Simulation summary

Ca2MoO5 [P1] | G0W0@r²SCAN (with r²SCAN's spin-orbit coupling added) | calculated G0W0+SOC direct band gap 4.70 eV | calculated minimum direct gap minus fundamental gap from G0W0 with spin-orbit coupling 0.05 eV
double perovskite Sr2YSbO6 | G0W0@r²SCAN (with r²SCAN's spin-orbit coupling added) | calculated G0W0+SOC direct band gap 6.56 eV | calculated minimum direct gap minus fundamental gap from G0W0 with spin-orbit coupling 0.06 eV
BaIn2Te2S2 [Cccm] | G0W0@r²SCAN (with r²SCAN's spin-orbit coupling added) | calculated G0W0+SOC direct band gap 3.15 eV | calculated minimum direct gap minus fundamental gap from G0W0 with spin-orbit coupling 0.21 eV
MgZn2Te3 [Cc] | G0W0@r²SCAN (with r²SCAN's spin-orbit coupling added) | calculated G0W0+SOC direct band gap 2.75 eV | calculated minimum direct gap minus fundamental gap from G0W0 with spin-orbit coupling 0.00 eV
InAsS3 [Cmc21] | G0W0@r²SCAN (with r²SCAN's spin-orbit coupling added) | calculated G0W0+SOC direct band gap 2.07 eV | calculated minimum direct gap minus fundamental gap from G0W0 with spin-orbit coupling 0.55 eV
tin(II) monofluorophosphate (SnPO3F) [P21/c] | G0W0@r²SCAN (with r²SCAN's spin-orbit coupling added) | calculated G0W0+SOC direct band gap 6.05 eV | calculated minimum direct gap minus fundamental gap from G0W0 with spin-orbit coupling 0.00 eV
LaO(NO3) [Pmmn] | G0W0@r²SCAN (with r²SCAN's spin-orbit coupling added) | calculated G0W0+SOC direct band gap 5.45 eV | calculated minimum direct gap minus fundamental gap from G0W0 with spin-orbit coupling 0.00 eV
Ca3Hf2O7 [Cmcm] | G0W0@r²SCAN (with r²SCAN's spin-orbit coupling added) | calculated G0W0+SOC direct band gap 6.23 eV | calculated minimum direct gap minus fundamental gap from G0W0 with spin-orbit coupling 0.00 eV